When an O atom (neighbours In at 2.13 Å (which has 7 O), In at 2.14 Å (5 O), In at 2.16 Å (6 O), In at 2.32 Å (6 O)) in amorphous indium gallium oxide with an atomic In:Ga ratio of 3:1 (pristine, quenched model 1, 1 eV broadening, energies calibrated against the measured ZnO peak) is calculated with r2SCAN with half a core hole (remark: such values missed their lab check; a learned potential made the glass), the rising-edge energy at 0.25 Mb in the O K-edge absorption spectrum is 531.61 eV, the O K-edge absorption centroid position in the 528–548 eV window is 538.48 eV, the photon energy of the 1st of 2 absorption maxima at the oxygen K edge is 533.6 eV and the O K-edge XAS peak position (peak 2 of 2) is 537.8 eV.
We ran r2SCAN with half a core hole on an O atom (neighbours Ga at 1.78 Å (which has 3 O), Zn at 1.96 Å (4 O), Zn at 2.02 Å (4 O); 3.41 Å from the defect) at an O vacancy (charge +2; the missing O was bonded to 1 In, 1 Ga and 2 Zn; nearest metals Zn at 2.4 Å, In at 2.5 Å, Zn at 2.7 Å, Zn at 2.9 Å and Ga at 3.0 Å) in amorphous 1:1:2 indium-gallium-zinc oxide (1 eV line broadening, absolute energy scale set by the measured peak of ZnO) (remark: such values missed their lab check; a learned potential made the glass; includes a lasting rearrangement of the glass) and found that its rising-edge energy at 0.25 Mb in the O K-edge absorption spectrum is 531.49 eV, its O K-edge absorption centroid position in the 528–548 eV window is 538.71 eV, its photon energy of the 1st of 3 absorption maxima at the oxygen K edge is 533.0 eV, its O K-edge XAS peak position (peak 2 of 3) is 538.6 eV and its E_peak (O K-edge absorption, peak 3 of 3) is 540.3 eV.
When an O atom (neighbours Ga at 1.84 Å (which has 4 O), Ga at 1.86 Å (5 O), Zn at 1.91 Å (5 O)) in amorphous 1:3:2 indium-gallium-zinc oxide (pristine, quenched model 3, 1 eV broadening, energies calibrated against the measured ZnO peak) is calculated with r2SCAN with half a core hole (remark: such values missed their lab check; a learned potential made the glass), the rising-edge energy at 0.25 Mb in the O K-edge absorption spectrum is 532.31 eV, the O K-edge absorption centroid position in the 528–548 eV window is 539.45 eV, the photon energy of the 1st of 3 absorption maxima at the oxygen K edge is 535.7 eV, the O K-edge XAS peak position (peak 2 of 3) is 539.9 eV and the E_peak (O K-edge absorption, peak 3 of 3) is 545.8 eV.
We ran LAK with a full core hole on r2SCAN geometries on an O atom (neighbours Zn at 1.95 Å (which has 4 O), Zn at 1.99 Å (5 O), Zn at 2.07 Å (4 O), In at 2.08 Å (5 O)) in amorphous InGaZnO4 (defect-free, quenched sample 5, 1 eV broadening, energy scale calibrated to ZnO's measured peak) (remark: such values missed their lab check; a learned potential made the glass) and found that its rising-edge energy at 0.25 Mb in the O K-edge absorption spectrum is 531.79 eV, its O K-edge absorption centroid position in the 528–548 eV window is 538.53 eV, its photon energy of the 1st of 3 absorption maxima at the oxygen K edge is 534.4 eV, its O K-edge XAS peak position (peak 2 of 3) is 537.9 eV and its E_peak (O K-edge absorption, peak 3 of 3) is 542.0 eV.
We ran LAK with a full core hole on r2SCAN geometries on an O atom (neighbours Ga at 1.82 Å (which has 4 O), In at 2.06 Å (4 O), In at 2.08 Å (6 O)) in amorphous 4:1:1 indium-gallium-zinc oxide (pristine, quenched model 2, 1 eV broadening, energies calibrated against the measured ZnO peak) (remark: such values missed their lab check; a learned potential made the glass) and found that its rising-edge energy at 0.25 Mb in the O K-edge absorption spectrum is 532.18 eV, its O K-edge absorption centroid position in the 528–548 eV window is 538.56 eV, its photon energy of the 1st of 3 absorption maxima at the oxygen K edge is 534.5 eV, its O K-edge XAS peak position (peak 2 of 3) is 536.4 eV and its E_peak (O K-edge absorption, peak 3 of 3) is 544.7 eV.
We ran LAK with a full core hole on r2SCAN geometries on an O atom (neighbours Zn at 1.93 Å (which has 4 O), Zn at 1.96 Å (5 O), In at 2.12 Å (5 O), Zn at 2.32 Å (5 O)) in amorphous 4:2:3 indium-gallium-zinc oxide (pristine, quenched model 4, 1 eV broadening, energies calibrated against the measured ZnO peak) (remark: such values missed their lab check; a learned potential made the glass) and found that its rising-edge energy at 0.25 Mb in the O K-edge absorption spectrum is 531.41 eV, its O K-edge absorption centroid position in the 528–548 eV window is 538.36 eV, its photon energy of the 1st of 4 absorption maxima at the oxygen K edge is 534.2 eV, its O K-edge XAS peak position (peak 2 of 4) is 536.2 eV, its E_peak (O K-edge absorption, peak 3 of 4) is 539.2 eV and its E_peak (O K-edge XAS, peak 4 of 4) is 541.4 eV.
We ran LAK with a full core hole on r2SCAN geometries on an O atom (of a hydroxyl; neighbours Ga at 1.86 Å (which has 4 O), Ga at 1.92 Å (6 O); H at 0.996 Å; 1.0 Å from the defect) at interstitial H (charge +1; as a hydroxyl; nearest metals Ga at 2.3 Å, Ga at 2.4 Å, Ga at 2.6 Å, Zn at 2.7 Å and In at 2.7 Å) in amorphous 2:2:1 indium-gallium-zinc oxide (1 eV line broadening, absolute energy scale set by the measured peak of ZnO) (remark: such values missed their lab check; a learned potential made the glass) and found that its rising-edge energy at 0.25 Mb in the O K-edge absorption spectrum is 534.32 eV, its O K-edge absorption centroid position in the 528–548 eV window is 539.93 eV and its photon energy hν of the single maximum in the O K-edge photoabsorption cross-section is 538.2 eV.
We ran LAK with a full core hole on r2SCAN geometries on an O atom (neighbours Zn at 1.93 Å (which has 4 O), Zn at 1.94 Å (4 O), Zn at 1.97 Å (4 O), Zn at 2.08 Å (5 O)) in amorphous 1:1:4 indium-gallium-zinc oxide (pristine, quenched model 1, 1 eV broadening, energies calibrated against the measured ZnO peak) (remark: such values missed their lab check; a learned potential made the glass) and found that its rising-edge energy at 0.25 Mb in the O K-edge absorption spectrum is 532.19 eV, its O K-edge absorption centroid position in the 528–548 eV window is 538.72 eV, its photon energy of the 1st of 4 absorption maxima at the oxygen K edge is 533.9 eV, its O K-edge XAS peak position (peak 2 of 4) is 535.4 eV, its E_peak (O K-edge absorption, peak 3 of 4) is 545.1 eV and its E_peak (O K-edge XAS, peak 4 of 4) is 547.1 eV.
When an O atom (neighbours Ga at 1.89 Å (which has 5 O), In at 2.02 Å (6 O), In at 2.19 Å (5 O)) in amorphous indium gallium oxide with an atomic In:Ga ratio of 1:1 (pristine, quenched model 1, 1 eV broadening, energies calibrated against the measured ZnO peak) is calculated with r2SCAN with a full core hole (remark: such values missed their lab check; a learned potential made the glass), the rising-edge energy at 0.25 Mb in the O K-edge absorption spectrum is 531.41 eV, the O K-edge absorption centroid position in the 528–548 eV window is 538.67 eV, the photon energy of the 1st of 3 absorption maxima at the oxygen K edge is 533.1 eV, the O K-edge XAS peak position (peak 2 of 3) is 540.2 eV and the E_peak (O K-edge absorption, peak 3 of 3) is 542.5 eV.
We ran r2SCAN with half a core hole on an O atom (neighbours Ga at 1.84 Å (which has 4 O), Ga at 1.87 Å (4 O), Ga at 2.08 Å (5 O); 3.33 Å from the defect) at an O vacancy (charge +2; the missing O was bonded to 3 Ga; nearest metals Ga at 2.2 Å, Ga at 2.3 Å, Ga at 2.7 Å, Ga at 3.3 Å and Ga at 3.8 Å) in am-Ga2O3 (1 eV line broadening, absolute energy scale set by the measured peak of ZnO) (remark: such values missed their lab check; a learned potential made the glass) and found that its rising-edge energy at 0.25 Mb in the O K-edge absorption spectrum is 532.62 eV, its O K-edge absorption centroid position in the 528–548 eV window is 539.10 eV, its photon energy of the 1st of 2 absorption maxima at the oxygen K edge is 534.8 eV and its O K-edge XAS peak position (peak 2 of 2) is 540.7 eV.
We ran LAK with a full core hole on r2SCAN geometries on an O atom (neighbours Zn at 1.95 Å (which has 4 O), Zn at 1.96 Å (4 O), In at 2.16 Å (6 O), In at 2.51 Å (5 O)) in amorphous 2:1:2 indium-gallium-zinc oxide (pristine, quenched model 3, 1 eV broadening, energies calibrated against the measured ZnO peak) (remark: such values missed their lab check; a learned potential made the glass) and found that its rising-edge energy at 0.25 Mb in the O K-edge absorption spectrum is 531.28 eV, its O K-edge absorption centroid position in the 528–548 eV window is 538.53 eV, its photon energy of the 1st of 4 absorption maxima at the oxygen K edge is 533.2 eV, its O K-edge XAS peak position (peak 2 of 4) is 536.8 eV, its E_peak (O K-edge absorption, peak 3 of 4) is 540.1 eV and its E_peak (O K-edge XAS, peak 4 of 4) is 546.3 eV.
We ran r2SCAN with half a core hole on an O atom (neighbours Zn at 1.88 Å (which has 4 O), Zn at 1.91 Å (4 O), Zn at 1.96 Å (4 O)) in amorphous indium zinc oxide with an atomic In:Zn ratio of 1:3 (pristine, quenched model 1, 1 eV broadening, energies calibrated against the measured ZnO peak) (remark: such values missed their lab check; a learned potential made the glass) and found that its rising-edge energy at 0.25 Mb in the O K-edge absorption spectrum is 531.45 eV, its O K-edge absorption centroid position in the 528–548 eV window is 538.87 eV, its photon energy of the 1st of 4 absorption maxima at the oxygen K edge is 535.0 eV, its O K-edge XAS peak position (peak 2 of 4) is 536.9 eV, its E_peak (O K-edge absorption, peak 3 of 4) is 544.7 eV and its E_peak (O K-edge XAS, peak 4 of 4) is 547.4 eV.